Within r2SCAN, O diffusion along the Σ5(210)[001] STGB in fcc Au (remark: this method missed its lab check) is found to have an oxygen interstitial migration energy in the [001] direction of 0.28 eV and an oxygen interstitial migration energy in the [1$\bar{2}$0] direction of 0.39 eV.

O diffusion along the coincidence interface of Mo(110) with N-terminated wurtzite AlN(000-1) (6:5 surface unit cells, twist angle 19.5°, in-plane strain in AlN of 1.4% and -0.6%) was studied in r2SCAN (remark: this method missed its lab check; an idealized interface), where its oxygen interstitial migration energy in the [$\bar{1}$11] direction equals 1.88 eV and its oxygen interstitial migration energy in the [1$\bar{1}$2] direction equals 1.88 eV.

GB diffusion of O in bcc W (along the Σ5(310)[001] STGB) was studied in r2SCAN (remark: this method missed its lab check), where its oxygen interstitial migration energy in the [001] direction equals 0.91 eV and its oxygen interstitial migration energy in the [1$\bar{3}$0] direction equals 1.48 eV.

O diffusion along the Σ11 (332)[1-10] symmetric tilt grain boundary in bcc Mo was studied in PBEsol (remark: the same calculation in r2SCAN missed its lab check), where its oxygen interstitial migration energy in the [1$\bar{1}$0] direction equals 2.03 eV and its oxygen interstitial migration energy in the [11$\bar{3}$] direction equals 1.30 eV.